Q: What does optB88-vdW give for Zr2AuAg in P4mm?
A: The average DOS within approximately ±0.2 eV of the Fermi level is 0.546 states/eV per atom and the average Fermi velocity is 4.917 10⁵ m/s.

Q: What does r2SCAN+D3(BJ) give for V substituting for Ta (site 1 of 2) in 4Hb-TaS2 in P63/mmc (1 in 12) (remark: doubtful: the cells may be in different spin or electronic states, so their differences needn't come from the stated change)?
A: The average DOS within approximately ±0.4 eV of the Fermi level is 0.420 states/eV per atom, the spin polarization near the Fermi level is -9.38 % and the net spin magnetic moment per cell is 5.743 μB.

Task: estimate the r2SCAN+rVV10 result for a (101)-oriented Ruddlesden-Popper Fe2O6Sr3 surface in I4/mmm (3.7 Å slab) (remark: not the ground state).
Answer: net spin moment 0.91 μ_B/atom

Q: What does r2SCAN+rVV10 give for a (11-20)-oriented MnO6SrTe surface in P312 (10.2 Å slab)?
A: The largest local spin magnetic moment μ_spin is 2.602 μB.

Task: estimate the DFT (PBEsol) result for Cd4HgSeTe4 in Cm (remark: doubtful: it relaxed to a cell whose proportions differ from the given one's by over 8%).
Answer: min. optical phonon freq. at Γ (imag. as negative) 18.17 cm^-1

Q: What does r2SCAN meta-GGA give for a (010)-oriented film of Cu5GePd6 (slab thickness of about 13 Å, indexed in the ordered cell, Cu atoms nearest the surface replaced with Ni)?
A: The average DOS within approximately ±0.2 eV of the Fermi level is 0.569 states/eV per atom, the spin polarization near the Fermi level is -46.51 % and the largest local spin magnetic moment μ_spin is 1.069 μB.

Task: estimate the DFT (PBEsol) result for CrB2 in P63/mmc.
Answer: average DOS within approximately ±0.4 eV of the Fermi level 0.377 states/eV per atom

Q: What does BEEF-vdW give for Si substituting for Ga (site 1 of 3) in Sr2Ir3PtGa4 in P-4m2 (1 in 16)?
A: The average DOS within approximately ±0.4 eV of the Fermi level is 0.390 states/eV per atom.

Q: What does DFT-LDA give for Sr2Ba3CdPb2Te8 in C2/m?
A: The electron effective mass m* is 0.16 m_e.

Task: estimate the vdW-DF-cx result for Al2CuIr in Cmme.
Answer: average DOS within approximately ±0.4 eV of the Fermi level 0.087 states/eV per atom

Q: What does r2SCAN meta-GGA give for a (100)-oriented Au5BiS4 surface in P-1 (12.1 Å slab)?
A: The ⟨dNN⟩ is 2.348 Å, the vertical distance between the film's topmost and bottommost nuclei is 12.15 Å and the minimum atomic pair distance r_min is 2.274 Å.

Q: What does MACE-MPA-0 (machine-learned potential) give for Cu3In2Pd4 in C2/m?
A: The volume is 15.4 A^3/atom.

Task: estimate the DFT (PBEsol) result for Ba2Ge2Mg6Si in Amm2.
Answer: average DOS within approximately ±0.4 eV of the Fermi level 0.395 states/eV per atom and excess enthalpy over a mechanical mixture of P-62m Ba2Mg6Ge3 and P-62m Ba2Mg6Si3 -0.022 meV/atom

Q: What does SOGGA give for Ag2Al2Mg in P-1?
A: The computed bandgap is 0.00 eV.

Q: What does DFT (PBEsol) give for a (101)-oriented Au2RhSc3 surface in P4/mmm (9.4 Å slab) (remark: doubtful)?
A: The average DOS within approximately ±0.2 eV of the Fermi level is 0.882 states/eV per atom.

Q: What does HSE06+D3(BJ) give for a neutral Zr vacancy in ZrI4 in C2/c (40-atom cell)?
A: The computed width of the largest electronic gap close to EF is 1.728 eV and the computed energy gap between occupied and unoccupied states is 1.728 eV.